stannite Cu2ZnGeS4 in I-42m | HSE06+D3 | net magnetic moment μ: 0.0 Bohr magnetons per atom